Simulation summary

- TiMoS3 [P21/m]: r²SCAN minimum Mo–S interatomic distance 2.34 Å, minimum Ti–S interatomic distance 2.41 Å
- orthorhombic La2Cu3Ge (lanthanum copper germanide) [Fmmm]: r²SCAN minimum Cu–Ge interatomic distance 2.46 Å, minimum La–Cu interatomic distance 3.14 Å
- tetragonal Sr4LaIn5 intermetallic [P4/mmm]: r²SCAN minimum La–In interatomic distance 3.43 Å, minimum Sr–In interatomic distance 3.51 Å
- Rb2Fe2Cl7 [C2/m]: r²SCAN+U+rVV10 minimum Fe–Cl interatomic distance 2.22 Å, minimum Rb–Cl interatomic distance 3.21 Å
- tetragonal La2Rh3IrSi4 (lanthanum rhodium iridium silicide) [P-4m2]: r²SCAN minimum Rh–Si interatomic distance 2.40 Å, minimum Ir–Si interatomic distance 2.41 Å, minimum La–Si interatomic distance 3.21 Å
- tetragonal TaIrAl2 intermetallic [P4/mmm]: r²SCAN minimum Ir–Al interatomic distance 2.57 Å, minimum Ta–Al interatomic distance 2.86 Å
- cubic LaCu3Ti4O12 (lanthanum copper titanium oxide) [Im-3]: r²SCAN+U minimum Ti–O interatomic distance 1.97 Å, minimum Cu–O interatomic distance 2.01 Å, minimum La–O interatomic distance 2.61 Å
- triclinic C16H17IN2O3 [P-1]: r²SCAN+rVV10 minimum C–I interatomic distance 2.09 Å
- orthorhombic KNaP3 (potassium sodium phosphide) [Fmmm]: r²SCAN shortest P–P distance 2.15 Å, minimum Na–P interatomic distance 3.02 Å, minimum K–P interatomic distance 3.32 Å
- Ag2MgCr2O8 [Amm2]: r²SCAN minimum Cr–O interatomic distance 1.61 Å, minimum Mg–O interatomic distance 1.95 Å, minimum Ag–O interatomic distance 2.29 Å
- monoclinic CuLiNa3TeO6 [C2]: r²SCAN+U minimum Te–O interatomic distance 1.91 Å, minimum Cu–O interatomic distance 2.03 Å, minimum Li–O interatomic distance 2.09 Å, minimum Na–O interatomic distance 2.27 Å
- FeCr2Ti3(PO4)6 [P1]: r²SCAN+U minimum P–O interatomic distance 1.48 Å, minimum Ti–O interatomic distance 1.86 Å, minimum Fe–O interatomic distance 2.00 Å, minimum Cr–O interatomic distance 2.07 Å